{"compound": "Ir(111), with a quarter layer of O in fcc hollows (2×2)", "system": "reacted SiH3(NMe2) (split into C2H7NSi (on Ir and O), H (on Ir) and OH (with O from the slab, with no bond to the surface)), coverage 0.98 per nm²", "method": "r2SCAN on r2SCAN+rVV10 geometries", "remark": "other products may be lower", "electron work function (EWF) with adsorbate [eV]": 5.05}